Calculated properties

Formula, Symmetry, Functional, Remark, E_form [eV atom⁻¹]
Sr2FeNbO6, #225, DFT-HSE06, doubtful: it includes the strain energy of another functional's geometry, -2.8